| Crystal | Symmetry | Case | Theory | Remark | Substitution energy [eV] |
|---|---|---|---|---|---|
| Ga3Al2Sb5 | Cm | Pb substituting for Ga (site 2 of 3), 1 in 9 | MACE-MPA-0 (machine-learned potential) | - | 0.8 |
| NaCl-type HfC | - | Cl_C center, 1 in 16 | PBEsol | doubtful: it includes the strain energy of another functional's geometry | 0.5 |
| B20 CoSi | P213 | In substituting for Si, 1 in 16 | WC | doubtful: it includes the strain energy of another functional's geometry | 3.0 |
| monoclinic Cs₃AlO₃ | P2₁/c | P_O center (site 2 of 3), 1 in 12 | MACE-MPA-0 (machine-learned potential) | - | 4.9 |
| InGaAlP3 | P3m1 | Si substituting for Al (site 1 of 2), 1 in 6 | PBEsol | - | 1.7 |
| tetragonal Mg₂CdZnO₄ | P4/mmm | Cu_Mg center, 1 in 8 | PBE | - | 4.8 |
| orthorhombic Ba₂SrTi₃O₉ | Amm2 | La_Ba center (site 1 of 2), 1 in 4 | vdW-DF2 | doubtful: it includes the strain energy of another functional's geometry | -0.7 |
| trigonal In₂Ga₂SSe₃ | P3m1 | Br_S center, 1 in 4 | PBE+D3(BJ) | - | 0.7 |
| cubic spinel CdIn₂O₄ | - | Pb_In center, 1 in 8 | PBE | doubtful | 1.9 |
| cubic Y2O3 | Ia-3 | Mg substituting for Y (site 2 of 2), 1 in 16 | PBE | - | 5.2 |
| trigonal WMoSeTe₃ | P3m1 | S_Se center, 1 in 4 | optB88-vdW | doubtful: it includes the strain energy of another functional's geometry | -0.5 |
| monoclinic Ga₄Al₄P₅As₃ | Cm | C_P center (site 2 of 5), 1 in 10 | MACE-MPA-0 (machine-learned potential) | - | 2.3 |
| TiSnSe4 | P2/m | Bi substituting for Sn, 1 in 4 | rev-vdW-DF2 | doubtful: it includes the strain energy of another functional's geometry | 0.3 |
| rhombohedral SrHfC₃N₆ | R3 | Sc_Sr center, 1 in 4 | PBEsol | - | 1.6 |
| trigonal PbCdSSe | P3m1 | Bi_Cd center, 1 in 9 | SevenNet-l3i5 (machine-learned potential) | doubtful: it includes the strain energy of another functional's geometry | 0.3 |
| BeBr2 | P3121 | B substituting for Be, 1 in 9 | MACE-MPA-0+D3(BJ) (machine-learned potential) | - | 3.2 |
| cubic Li₂RhGa | F4̄3m | Au_Rh center, 1 in 8 | SCAN | doubtful: it includes the strain energy of another functional's geometry | -0.3 |
| orthorhombic TaNb₃Al₁₂ | Pmmm | Zr_Nb center (site 2 of 2), 1 in 6 | MACE-MPA-0 (machine-learned potential) | - | -0.1 |
| WGeSi | C2/m | Sb substituting for Ge, 1 in 12 | PBE | doubtful: it includes the strain energy of another functional's geometry | 1.7 |
| In3PAs2 | P3m1 | Si substituting for P, 1 in 4 | SevenNet-0 (machine-learned potential) | - | 0.9 |
| TiSn3S4Se4 | Cm | Br substituting for S (site 2 of 3), 1 in 8 | PBEsol | - | -0.9 |
| Fe3Al | Fm-3m | Cd substituting for Al, 1 in 8 | PBE | - | 2.5 |
| Si6C5Ge | P1 | B substituting for C (site 3 of 5), 1 in 10 | PBEsol | doubtful: it includes the strain energy of another functional's geometry | 0.1 |
| 2H-MoS₂ | P6₃/mmc | Ta_Mo center, 1 in 8 | PET-OMat-S (machine-learned potential) | doubtful: it includes the strain energy of another functional's geometry | -0.5 |
| trigonal Ga₈Se₅S₃ | P3m1 | Zn_Ga center (site 7 of 8), 1 in 24 | PET-OMat-S+D3(BJ) (machine-learned potential) | - | 0.7 |
| rhombohedral Mo₂S₃Se | R3m | vanadium substitutional on molybdenum (next to 6 S), 1 in 8 | PBE+D3(BJ) | - | -0.1 |
| rhombohedral Ga₄PAs₂Sb | R3m | Ge_Sb center, 1 in 4 | PBE | doubtful: it includes the strain energy of another functional's geometry | 0.2 |
| In3Ga2AlSb6 | P3m1 | Pb substituting for In (site 3 of 3), 1 in 9 | r²SCAN | doubtful | 1.0 |
| orthorhombic Li₂Mg | Cmcm | Pb_Mg center, 1 in 12 | PBE | - | -1.1 |
| monoclinic BiSb₃Te₆ | Cm | As_Te center (site 4 of 6), 1 in 18 | PET-MAD-S 1.6+D3(BJ) (machine-learned potential) | - | 0.6 |
| tetragonal SrCaTi₂O₆ | I4̄2m | Ba_Sr center, 1 in 4 | PET-MAD-S 1.6 (machine-learned potential) | - | 0.6 |
| monoclinic Ti₅S₈ | C2/m | N_S center (site 2 of 3), 1 in 16 | vdW-DF-C09 | doubtful: it includes the strain energy of another functional's geometry | 0.4 |